At the rev-vdW-DF2 level, an ordered monolayer of the thiol C11H24OS (R-SH → RS* + H*, R = 11-hydroxyundecyl, H* on a surface anion) on pristine (110) surface of rutile SnO2 (grafting density 2.33 molecules/nm², 1 per simulation cell) (remark: this kind of calculation missed its lab check; sensitive to the slab's thickness; such tilts were far too large) shows a tilt of the tails from the surface normal of 67 degrees.

According to rev-vdW-DF2, an ordered monolayer of the phosphonic acid C18H39O3P (R-PO(OH)2 → RPO3* + H2, R = octadecyl) on bare Ni(111) (3.21 molecules per nm², 1 per cell) (remark: this kind of calculation missed its lab check; such tilts were far too large) has a tilt of the tails from the surface normal of 56 degrees.

According to rev-vdW-DF2, an ordered monolayer of the amine C8H19N (R-NH2 → RNH2*, R = octyl) on bare Ir(111) (3.93 molecules per nm², 1 per cell) (remark: this kind of calculation missed its lab check; such tilts were far too large) has a tilt of the tails from the surface normal of 48 degrees.

According to rev-vdW-DF2, an ordered monolayer of the carboxylic acid C8H8O2 (R-COOH → RCOO* + H*, R = benzyl, H* on a surface anion) on pristine m-WO3(001) (grafting density 1.84 molecules/nm², 1 per simulation cell) (remark: this kind of calculation missed its lab check; such tilts were far too large; protons moved, so the layer isn't quite the equation's product) has a tilt of the tails from the surface normal of 75 degrees.